DFT results

Calculations on B out-diffusion at the Si/Ti-terminated TiSi(210) surface (axes b < c < a, 1.0 B atoms/nm², from its most stable site up to 2.15 Å deep to that on the surface) with rev-vdW-DF2 (remark: not checked against measurements; run without spin, though it may be magnetic; a host atom moved far off its site; the saddle leads to a state with a displaced host atom) yield an overall ΔE‡ (no ZPE correction) of 2.13 eV, a ZPE correction to Ea of -0.02 eV and a pre-exponential factor k0 of the rate coefficient at 300 °C of 7.3e+12 s⁻¹. Calculations on near-surface diffusion of atomic B into the Mo(111) slab (1.9 B atoms/nm², from its most stable site on the surface to that up to 2.15 Å deep) with BEEF-vdW on rescaled rev-vdW-DF2 geometries (remark: not checked against measurements; a whole plane shifted sideways, so it may depend on the slab's size) yield an overall ΔE‡ (no ZPE correction) of 2.28 eV.